First-principles data

According to HSE06 hybrid DFT, CuMn15Se15I (Cm) has a formation energy from the elements of -1.00 eV atom⁻¹. According to r2SCAN meta-GGA, NiBa2Ge2 (P-1) has a formation energy from the elements of -0.55 eV atom⁻¹. According to r2SCAN meta-GGA, wolframite-type zinc molybdenum oxide has a formation energy from the elements of -1.98 eV atom⁻¹. As measured, ZnMoO4 (P-1) has a formation enthalpy of -1139.7 kJ/mol. At the PBE0 level, Sr3Li4Si2N6 (C2/m) shows a formation energy from the elements of -0.89 eV atom⁻¹. According to HSE06 hybrid DFT, Si12B4C15 (I-43m) has a formation energy from the elements of -0.16 eV atom⁻¹. According to r2SCAN+rVV10, Cr2Ge3O12 (P21/c) has a formation energy from the elements of -1.70 eV atom⁻¹. At the r2SCAN meta-GGA level, Lu7TlGe4O20 (P-1) shows a formation energy from the elements of -2.89 eV atom⁻¹. According to r2SCAN meta-GGA, TcGa14MgN16 (Cm) has a formation energy from the elements of -0.56 eV atom⁻¹. At the r2SCAN+rVV10 level, NbPb2Se2 (R3m) shows a formation energy from the elements of -0.64 eV atom⁻¹. According to r2SCAN meta-GGA, L12 Al3Li has a formation energy from the elements of -0.08 eV atom⁻¹. At the r2SCANh level, GaBe8Zn3Te12 (P1) shows a formation energy from the elements of -0.47 eV atom⁻¹. According to HSE06 hybrid DFT, MgZn6O7 (R3) has a formation energy from the elements of -1.70 eV atom⁻¹. At the r2SCAN meta-GGA level, Al4Ga3SbAs4P2 (Imm2) shows a formation energy from the elements of -0.53 eV atom⁻¹. At the r2SCAN+rVV10 level, B3Se2S (P-3m1) shows a formation energy from the elements of -0.29 eV atom⁻¹. At the r2SCAN+rVV10 level, ordered Cd0.75Zn0.25Se (P-43m) shows a formation energy from the elements of -0.74 eV atom⁻¹. At the HSE06 hybrid DFT level, Fe2GaAs3O12 (C2) shows a formation energy from the elements of -1.51 eV atom⁻¹. At the r2SCAN meta-GGA level, Ir3Te8 (R-3) shows a formation energy from the elements of -0.29 eV atom⁻¹. At the r2SCAN+rVV10 level, In23EuAs8Se23Br (Cm) shows a formation energy from the elements of -0.62 eV atom⁻¹. At the r2SCAN meta-GGA level, AuMn2Te6 (P2_1/c) shows a formation energy from the elements of -0.25 eV atom⁻¹. According to r2SCAN+rVV10, CuBaN (C2/c) has a formation energy from the elements of -0.52 eV atom⁻¹. At the r2SCAN meta-GGA level, Zr5NaN7 (Cmcm) shows a formation energy from the elements of -1.63 eV atom⁻¹. According to r2SCAN meta-GGA, ordered Na0.25Li1.75O (R-3m) has a formation energy from the elements of -1.86 eV atom⁻¹. According to r2SCAN meta-GGA, Zn2Pt2ScBa3O3 (P4/mmm) has a formation energy from the elements of -1.96 eV atom⁻¹. According to HSEsol, Zn15Mg16NaTe31F (Cm) has a formation energy from the elements of -0.84 eV atom⁻¹. According to r2SCAN meta-GGA, BeSi4O9 (Ccc2) has a formation energy from the elements of -2.98 eV atom⁻¹. At the r2SCAN+rVV10 level, SnCd14Se16 (Cm) shows a formation energy from the elements of -0.67 eV atom⁻¹. At the r2SCAN meta-GGA level, Cs4Li4Cu2Ga2Se5S3 (P2) shows a formation energy from the elements of -1.19 eV atom⁻¹. According to r2SCAN meta-GGA, Al2Pb2S3 (P-3m1) has a formation energy from the elements of -0.84 eV atom⁻¹. According to r2SCAN+rVV10, ordered Cs0.25Na0.25Li1.5Si2O5 (P1) (no spin) has a formation energy from the elements of -2.81 eV atom⁻¹. According to r2SCAN meta-GGA, BaBe13 (P4/mbm) has a formation energy from the elements of 0.15 eV atom⁻¹. At the r2SCAN meta-GGA level, AlAc3O6 (P2_1/c) shows a formation energy from the elements of -3.39 eV atom⁻¹. At the r2SCAN meta-GGA level, Sc2ON (R-3m) shows a formation energy from the elements of -2.77 eV atom⁻¹.